Task: estimate the HSE06 result for orthorhombic Be3Ge2Li6Si (Imm2).
Answer: energy of mixing from Li2BeSi and Li2BeGe in the F-43m structure 0.039 meV/atom

Task: estimate the CAM-B3LYP result for Cu_Ge in alpha-cristobalite germanium dioxide (P41212) (1 in 8) (remark: doubtful).
Answer: calculated widest gap near the Fermi level 5.355 eV
Measurements on undoped GeO2 (rutile, P42/mnm) find an optical gap of 5.35 eV (direct-allowed transition).

Task: estimate the HSE06 result for a slab model of the (001) surface of Ca4LaSe5 (about 15 Å thick ({100} on the underlying cubic axes), with Zn for the outermost Ca).
Answer: density of states within about 0.2 eV of the Fermi level 0.117 states/eV per atom

Task: estimate the GAM result for the (101) face of tetragonal In3Sc2Sr (P4/mmm) (13.8 Å film) (remark: doubtful: it includes the strain energy of another functional's geometry).
Answer: surface energy 1.1 J/m2

Q: What does r²SCAN give for tetragonal Mg3Ni4Sc (P4/mmm) (remark: doubtful: the average over energy may be far from the value at the Fermi level itself, and can even change the other way)?
A: The density of states within about 0.4 eV of the Fermi level is 0.520 states/eV per atom.

Q: What does r²SCAN give for the (101) surface of Ti5RhCo4 (P4/mmm) (11.5 Å film) (remark: doubtful)?
A: The density of states within about 0.2 eV of the Fermi level is 0.715 states/eV per atom, the spin polarisation near the Fermi level is 32.23 % and the largest spin moment on one atom is 1.348 μB.

Q: What does HLE16 give for Fe_Si in beta-cristobalite silica (I-42d) (1 in 8)?
A: The net spin moment of the cell is 4.001 μB and the largest spin moment on one atom is 3.526 μB.

Q: What does MACE-MPA-0 (machine-learned potential) give for the (110) face of tetragonal HfMn3Ta2 (P4/mmm) (4.3 Å film)?
A: The surface energy is 2.2 J/m2.

Q: What does r²SCAN give for the (110) surface of Sr3Zn2Sn4 (C2/m) (8.7 Å film)?
A: The calculated band gap is 0.0 eV.

Q: What does HSE12s give for the (110) face of orthorhombic CrMo4W4 (Fmmm) (8.0 Å film) (remark: doubtful: it includes the strain energy of another functional's geometry)?
A: The surface energy is 3.8 J/m2.

Q: What does mBEEF give for Hf_Y (site 1 of 3) in triclinic I10NiY6 (P-1) (1 in 12) (remark: doubtful: it includes the strain energy of another functional's geometry)?
A: The substitution energy is 2.5 eV.

Task: estimate the r²SCAN result for a neutral Sr vacancy (site 1 of 2) in Sr3TaGa2O9 (P-3m1) (30-atom cell).
Answer: density of states within about 0.4 eV of the Fermi level 0.609 states/eV per atom

Q: What does r²SCAN give for V_Y[0] (6-fold site) in trigonal N4Y3Zr2 (P-3m1) (36-atom cell)?
A: The density of states within about 0.4 eV of the Fermi level is 0.442 states/eV per atom.

Q: What does GGA-PBEsol give for Br_O (site 4 of 5) in triclinic AsFeHLiO5 (P-1) (1 in 20) (remark: not the ground state)?
A: The substitution energy is 2.4 eV.

Task: estimate the MACE-MPA-0 (machine-learned potential) result for orthorhombic C4NiSc3 (Immm).
Answer: formation energy -0.5 eV/atom

Q: What does HSE06 give for Mo_Nb (7-fold site) in tetragonal Nb5Se4 (I4/m) (1 in 15)?
A: The substitution energy is 1.2 eV.